First-principles data

Task: estimate the PBEsol + Landauer transport result for the Si-decorated (112̄1)[11̄00] symmetric tilt grain boundary in hcp Ru (sitting substitutionally on Ru positions, solute excess counted as 1.19 solute atoms per nm²) (remark: the same calculation in r2SCAN missed its lab check on pure metals' clean boundaries; may not be converged).
Answer: solute-induced increase in specific grain boundary resistance 0.090 fΩ m², ASR (area-specific resistance) 0.488 fΩ m², average electron reflection coefficient 43.2 % and G/A (Landauer) 0.8858 ×10¹⁵ S/m²

Q: What does PBE0-D3(BJ)//ωB97X-D3(BJ) give for dissociative electron ionisation of an isolated WS₂ molecule giving neutral WS, S⁺ and 2 outgoing electrons (remark: not checked against measurements; a ground state's spin is unsure)?
A: The 0 K thermochemical threshold energy is 15.78 eV.